Calculated properties

Task: estimate the ωB97X-D3(BJ) result for the oxidative addition (OA) saddle point of the gas-phase reaction Co(CO)2(NO) + Si2H6 → Co(SiH3)2(CO)2(NO) (singlet channel, step 2 out of 2) (remark: spin-contaminated).
Answer: N–Si Mayer bond order (longer extra bond linking the reactants) 0.15 and total Hirshfeld charge of the reactant 1 fragment 0.01 e